Calculated properties

When Fe (Im-3m, cubic) (spin polarisation off) is calculated with r²SCAN, the ΔEf is 1.05 eV per atom.
When LaNi4B (P6/mmm) is calculated with r²SCAN, the ΔEf is -0.38 eV per atom.
When KPtN (P42/mmc) is calculated with r²SCAN, the ΔEf is -0.19 eV per atom.
When Li3Cr2P2O8F2 (P-1, triclinic) is calculated with r²SCAN+U, the ΔEf is -2.61 eV per atom.
When GaHo3Te2 (Immm, orthorhombic) is calculated with r²SCAN+rVV10, the ΔEf is -1.31 eV per atom.
When NbNaN2 (R-3m, rhombohedral) is calculated with r²SCAN, the ΔEf is -0.99 eV per atom.
When Al4CoU2Ge2 (I4/mmm, tetragonal) is calculated with r²SCAN, the ΔEf is -0.45 eV per atom.
We ran r²SCAN on Zr2N2Te (P63/mmc) and found that its ΔEf is -1.66 eV per atom.
We ran r²SCAN+rVV10 on AgMgInSe3 (P-4) and found that its ΔEf is -0.81 eV per atom.
We ran r²SCAN on Zr5Sb3N (P63/mcm, hexagonal) and found that its ΔEf is -1.05 eV per atom.
When Ni3ZrGe2 (C2/m, monoclinic) is calculated with r²SCAN, the ΔEf is -0.55 eV per atom.
When La2C (Fd-3m) is calculated with r²SCAN, the ΔEf is -0.17 eV per atom.
We ran r²SCAN+rVV10 on CrTiC2 (P63/mmc, hexagonal) and found that its ΔEf is -0.47 eV per atom.
We ran r²SCAN+D4 on Au2Se3O10 (Cmc21, orthorhombic) and found that its ΔEf is -0.52 eV per atom.
When HfZrZn2 (Fm-3m) is calculated with r²SCAN, the ΔEf is -0.28 eV per atom.
When GaRh4Mg2Ge (P4/mmm, tetragonal) is calculated with r²SCAN, the ΔEf is -0.71 eV per atom.
In the lab, Au2O3 (Fdd2) shows a formation enthalpy of -13 kJ/mol. We ran r²SCAN on Au2O3 (Fdd2, orthorhombic) and found that its ΔEf is -0.14 eV per atom.
When Ga8Cu3Mg3 (Immm, orthorhombic) is calculated with r²SCAN, the ΔEf is -0.13 eV per atom.
When Al10Ba7 (R-3m, rhombohedral) is calculated with r²SCAN, the ΔEf is -0.30 eV per atom.
We ran r²SCAN+rVV10 on Rb2As3 (Fmmm) and found that its ΔEf is -0.54 eV per atom.
When KAgTe (Pnma) is calculated with r²SCAN+rVV10, the ΔEf is -0.73 eV per atom.
When Zr4RhCu (P4/mmm) is calculated with r²SCAN, the ΔEf is -0.35 eV per atom.
When RuKP (P4/nmm, tetragonal) is calculated with r²SCAN, the ΔEf is -0.67 eV per atom.
We ran r²SCAN+rVV10 on Sn2Na2Se3 (C2/c, monoclinic) and found that its ΔEf is -0.80 eV per atom.